Computed values

| Crystal | Symmetry | System | Theory | Remark | Result |
|---|---|---|---|---|---|
| vapor-phase ligand metathesis of TaH(CH₃)₂Cl₂ with SiH₄ giving TaH₂(CH₃)Cl₂ and SiH₃CH₃ | - | - | PW6B95-D3(BJ)//ωB97X-D3(BJ) | not checked against measurements | ΔH‡(298 K) relative to separated reactants on the singlet surface 79.0 kJ mol⁻¹ |
| tetragonal rutile SnO₂ | - | N–Zn defect pair (NO–ZnSn), most stable configuration of each charge state | HSE06 | not checked against measurements | transition level ε(3+/2+) measured from the VBM 1.68 eV; pressure coefficient of the (+3/+2) transition level relative to the valence band maximum -14 meV/GPa; rate of change with pressure of EC − ET for the (+3/+2) level 69 meV/GPa |
| amorphous indium gallium oxide with an atomic In:Ga ratio of 1:1 | - | In atom (bonded to 5 O; 2.55 Å from the defect) at an O vacancy holding one H (charge -1; as H on metal; the missing O was bonded to 3 In and 1 Ga; nearest metals In at 1.6 Å, Ga at 1.7 Å, In at 2.4 Å, In at 2.4 Å and Ga at 3.6 Å) | HSE06 on r2SCAN geometries | such values missed their lab check, which had only other elements; a learned potential made the glass; metals trap two of the electrons, and in HSE06 such forms are almost never as stable as charge +1 | ¹¹⁵In nuclear quadrupole coupling constant (C_Q) -201 MHz |
| rutile GeO2 | P42/mnm | Al on Ge's site next to As on Ge's site, in its lowest form at each charge | HSE06 | not checked against measurements | minimum principal component of the elastic dipole tensor for q = 0 (positive = expansive) -4.4 eV; P2 (q = 0), elastic dipole tensor eigenvalue with P1 ≤ P2 ≤ P3 (positive for expansion) -3.1 eV; P1 in the 0 charge state (elastic dipole principal values ordered P1 ≥ P2 ≥ P3, positive for dilatation of the crystal) -1.5 eV |
| amorphous InGaZnO_x (In/Ga/Zn molar ratio 4/1/1) | - | O atom (bonded to 2 In and 1 Ga at 1.84 to 2.09 Å), sample 7, generated by quenching, no defect introduced | r2SCAN | such values missed their lab check; a learned potential made the glass | electric quadrupole coupling constant C_Q of the O-17 nucleus 5.60 MHz; η (EFG) 0.12 |
| gaseous C2H3F | - | name: fluoroethylene | binary-encounter-Bethe (BEB) theory on G0W0 levels//ωB97X-D3(BJ) | not checked against measurements | Maxwellian electron-impact ionization rate coefficient at Te = 2 eV 8.1e-17 m³/s; Maxwellian electron-impact ionization rate coefficient at Te = 3 eV 7.4e-16 m³/s; Maxwellian electron-impact ionization rate coefficient at Te = 5 eV 5.5e-15 m³/s; Maxwellian electron-impact ionization rate coefficient at Te = 10 eV 3.3e-14 m³/s |
| reaction Rh(acac)(CO)₂* → Rh(CH₃C(O)CHC(CH₂)O)(CO)₂* + H* on Rh(211) precovered with 7.9 NH per nm² | - | 1.78 nm² cell, acac: acetylacetonate | optB88-vdW//rev-vdW-DF2 | the same calculation in rev-vdW-DF2 missed its lab check on clean surfaces' barriers | activation barrier relative to the adsorbed reactant 1.71 eV; transition-state energy referenced to the vapor-phase reactant -0.34 eV |
| otherwise uncovered (101̄0) surface of GaN | - | reaction H2O(g) + C2H5* → OH* + C2H6(g) (exchange with a surface group; the molecule's H atom bonds to the surface group's C atom, and the rest of the molecule stays on the surface) at a surface Ga atom, co-adsorbed H on an adjacent N, slab supercell with 1.32 nm² surface area per side | r2SCAN+rVV10 | - | zero-point vibrational contribution to the energy of reaction, from isolated reactants to isolated products 0.06 eV |
| amorphous indium magnesium oxide (In:Mg = 5:1 in atomic ratio) with interstitial hydrogen | - | - | r2SCAN | a learned potential made the glass; not checked against measurements | site-to-site spread (SD) of the lowest single-hop O–O proton transfer barrier, q = +1 0.17 eV |
| amorphous InGaZnO₄ quenched at 270 K/ps | - | O atom (neighbours Ga at 1.85 Å (which has 2 O), Ga at 1.92 Å (5 O), In at 2.16 Å (6 O); 2.54 Å from the defect) at an O vacancy with one H 2.7 Å away (charge -1; as H on metal; the missing O was bonded to 1 In, 1 Ga and 1 Zn; the metals nearest to the vacant site are In at 1.3 Å, Ga at 1.6 Å, Zn at 2.7 Å, In at 3.1 Å and Ga at 3.4 Å) | LAK ΔSCF on r2SCAN geometries | not checked against measurements; a learned potential made the glass; metals trap two of the electrons, and in HSE06 such forms are almost never as stable as charge +1; without the cell's charged background, about 0.2 eV higher per unit of positive charge | O 1s core-level binding energy shift relative to the O average in the defect-free film 0.02 eV |
| 2L MoSi₂N₄ (parallel, AbBcBbA BcCaCcB) | - | ε_biaxial = -2%, registry given bottom first, anions in caps | optB86b-vdW | not checked against measurements | energy of the valence band top measured from the vacuum level above -5.681 eV; energy of the conduction band bottom with the top-side vacuum level set to zero -3.556 eV |
| Mn-for-Al substitution at the CSL interface of IrAl(110) and WC-type TaN(0001) (Ta-terminated) | - | 1.14 nm² of interface per solute atom, surface cell ratio 9:16, relative rotation 5.9°, residual TaN strain -0.4% / -4.2% | RPBE | the same calculation in r2SCAN missed its lab check; an idealized interface, with no sites tried inside the TaN; the conductor would break within itself first | Rice-Wang change in work of separation per solute atom, solute on the IrAl fracture surface (negative if embrittling) 0.39 eV |